Task: estimate the r²SCAN result for hexagonal Ti2PdPtAl2 (P-6m2).
Answer: DOS at the Fermi level (SOC included) 0.47 per eV per atom

Task: estimate the r²SCAN result for orthorhombic HfTaNb14 (Cmmm).
Answer: DOS at the Fermi level (SOC included) 1.40 per eV per atom and spin-orbit-corrected cohesive energy E_coh 6.39 eV/atom

Task: estimate the r²SCAN result for monoclinic Ti3NiBi (P21/m).
Answer: DOS at the Fermi level (SOC included) 0.56 per eV per atom

Q: What does r²SCAN give for orthorhombic Rh5PtAl6 (Cmmm)?
A: The DOS at the Fermi level (SOC included) is 0.29 per eV per atom and the spin-orbit-corrected cohesive energy E_coh is 5.53 eV/atom.

Task: estimate the r²SCAN result for orthorhombic WAlB (Cmcm).
Answer: DOS at the Fermi level (SOC included) 0.19 per eV per atom and spin-orbit-corrected cohesive energy E_coh 6.10 eV/atom

Task: estimate the r²SCAN result for Zr5AlSb2 (I4/mcm).
Answer: DOS at the Fermi level (SOC included) 0.53 per eV per atom

Task: estimate the r²SCAN result for tetragonal Sr2MgPt4Si3 (P-4m2).
Answer: DOS at the Fermi level (SOC included) 0.50 per eV per atom

Q: What does r²SCAN give for hexagonal AgAu5Zn3 (P63/mcm)?
A: The DOS at the Fermi level (SOC included) is 0.27 per eV per atom.